Simulation summary

Task: estimate the r2SCAN+U shifted to the HSE06 gap result for Pb2NiPdO6 (space group R3).
Answer: refractive index extrapolated to infinite wavelength 3.17, electronic dielectric constant 10.1, refractive index at 589 nm 2.74, double refraction at long wavelengths 0.429, birefringence (λ = 589 nm) 0.231 and direct optical absorption onset E_onset at 1 μm⁻¹ 1.25 eV

Q: What does DFT (r2SCAN) give for the lanthanum gold zinc germanide La2AuZn3Ge4 (space group P-4m2)?
A: The unscreened plasma energy of the conduction electrons is 4.51 eV, the minimum unscreened plasma energy over polarizations is 1.74 eV, the energy of the lowest-lying plasmon is 14.03 eV, the plasmonic figure of merit −ε′/ε″ at 633 nm is 0.05, the solar absorptance at zero transmittance is 39 % and the daylight transmission at 10 nm thickness is 18 %.